Computed values

At the GGA-PBE level, orthorhombic CsRb2Tl3Bi2 (Cmcm, orthorhombic) shows an energy of formation of -0.3 eV/atom. According to r²SCAN, cubic BZO has an energy of formation of -3.6 eV/atom. Experiment gives it a formation enthalpy of -1779.5 kJ/mol (298 K). At the r²SCAN level, orthorhombic Th2OsSi3 (Fmmm, orthorhombic) shows an energy of formation of -0.8 eV/atom. According to optB86b-vdW, Cs5TlTe2S (Pm) has an energy of formation of -1.0 eV/atom.